1. clean Ru(0001) compared with amorphous HfO$_2$ with an OH density of 6.7 nm⁻², initial uptake of tetrakis(dimethylamido)hafnium after the inhibitor methoxytrimethylsilane (100 Pa; a layer with a one-molecule gap in each cell wherever it stays), 10 Pa precursor partial pressure: transition-state theory on optB88-vdW//r²SCAN+rVV10 (no better than guessing on published processes) (remark: r2SCAN+rVV10 missed its lab check on sticking probabilities; first steps on ideal surfaces, not a film's selectivity; one patch of a glass that a learned potential made; this approach missed its lab check on selectivity; uptake on HfO2 is rough; uptake on Ru(0001) is rough) log10 of the Ru(0001)/HfO$_2$ uptake rate ratio at 150 °C -1.1, log10 of the Ru(0001)/HfO$_2$ uptake rate ratio at 250 °C -2.8